DFT results

Q: What does r²SCAN give for the (100) surface of TaGa2Al (I4/mmm) (7.6 Å film)?
A: The E_surf is 1.78 J m⁻².

Q: What does r²SCAN give for a neutral Hg vacancy defect (VHg) in MnHgSe2 (P6_3/mmc) (32-atom cell, chemical potentials of the pure elements)?
A: The E_f is 0.21 eV.